Simulation summary

Task: estimate the r2SCANh result for Ta2AsPO10 (space group C2, #5) (remark: doubtful: it includes the strain energy of another functional's geometry).
Answer: alloy formation enthalpy from the C2/c parent compounds TaPO5 and TaAsO5 4.158 meV per atom